[r²SCAN] monoclinic As3CuSn2(010) (Cc): surface energy = 0.64 J/m²
[r²SCAN] BaCdS2 (Pnma): shear modulus = 21 GPa, Young's modulus = 52 GPa
[r²SCAN] PrCoC2 (Cc) (remark: 4f moments left out; the magnetic order is undecided): largest atomic moment = 0.27 μB, magnetisation = 0.00 T, size of the spin polarisation at Fermi level = 0.00 %, lead of parallel spins over the best other order = -2 meV per magnetic atom
[r2SCAN+rVV10] monoclinic InS3Sc (P21/m): calculated band gap = 1.73 eV
[r2SCAN+rVV10] monoclinic GeIr2O6 (C2/m): formation energy = -1.05 eV per atom
[r²SCAN] orthorhombic B4Ir5La2 (Fmmm): net magnetic moment = 0.00 μB per atom
[HSE06 with spin-orbit coupling where it matters, over all directions] monoclinic ordered Ga0.25Al0.75N (Pm): mean electron effective mass = 0.29 electron masses
[r²SCAN] monoclinic In16MnTi47 (Cm): formation energy = -0.19 eV per atom
[r²SCAN] tetragonal NbNi4(231) (I4/m), no spin: surface energy = 2.55 J/m²
[r²SCAN] cubic AgBi8Pd7Y8(210) (F-43m): surface energy = 1.05 J/m²
[the study of a defect in HSE06 (with r2SCAN+rVV10's lattice and size correction)] monoclinic GeSSe (P21/c), tellurium dopant on a germanium site (Te_Ge): defect's donor level by HSE06, below the conduction-band bottom = 2.02 eV, defect's deepest level by HSE06, from the nearer band edge = 0.71 eV
[r2SCAN+rVV10] Na2ZrI6 (R-3): formation energy = -1.25 eV per atom
[r2SCAN+rVV10] trigonal GaHSnSr(11-20) (P3m1): surface energy = 0.91 J/m²
[r²SCAN] cubic AlFe14V (Pm-3m): mean surface energy of the equilibrium shape = 2.491 J/m², flatness of the equilibrium shape = 1, elongation of the equilibrium shape = 1, sphericity of the equilibrium shape = 0.97, formation energy of a 5 nm particle = 0.156 eV per atom
[r2SCAN+rVV10] chalcopyrite As2MgSn: bulk modulus = 55 GPa
[r²SCAN] cubic Ga4S4Sn(111) (Pa-3): ionization potential = 6.04 eV